First-principles data

formula  symmetry  system  functional  remark  result
beta-Si3N4  P63/m  vanadium (V, which isn't a vacancy) on Si's site, charge -1, spin 1, about Cs symmetry, nucleus: Si with 4 N at 1.67 to 1.75 Å, 3.07 Å from the atom with the most spin, mean of 2 alike  hybrid DFT (HSE06)  -  spin density integrated over the atom's Voronoi cell 0.008 electrons; s-orbital spin population in the atom's PAW sphere 0.002 electrons; net p-electron spin within the atom's projector augmented-wave sphere 0.002 electrons; atomic d spin population ρ_d (PAW sphere) 0.002 electrons
inward diffusion of O at the Ru(0001) surface  -  the most weakly bound atom of an adsorbed layer of 10.5 O atoms/nm² (6 per cell), with the others left on the surface, from its most stable site up to 2.15 Å deep to that 2.15 to 4.3 Å deep  RPBE on rescaled rev-vdW-DF2 geometries  not checked against measurements  overall electronic energy barrier (w/o ZPVE) 2.00 eV
SiH2I2* → SiHI2* + H* on the Si-terminated tetragonal WSi2(112) surface with 4.8 CH3/nm² preadsorbed  -  1.24 nm² cell  rev-vdW-DF2  the surface itself rearranges; the layer rearranges into a higher form than its reference, and a lower one may exist  length of the breaking Si-H bond in the transition state 1.71 angstrom; ν_imag of the transition state (magnitude, slab frozen) 319 cm^-1; net QTAIM charge on the adsorbate in the transition state -0.35 e; zero-point energy contribution to the forward activation barrier -0.12 eV
amorphous ternary oxide containing indium and zinc in a mole ratio of 1 to 1  -  In atom (with a share of the trapped electrons; neighbours O at 2.13, 2.16 and 2.22 Å; nearest metal In at 3.09 Å; 1.66 Å from the defect) at an O vacancy (charge 0; the missing O was bonded to 2 In and 2 Zn; nearest metals In at 1.7 Å, In at 2.0 Å, Zn at 2.1 Å, Zn at 2.5 Å and In at 3.6 Å)  HSE06 ΔSCF on r2SCAN geometries  not checked against measurements; a learned potential made the glass  ΔE_B(In 3d) with respect to the pristine-film In average -0.27 eV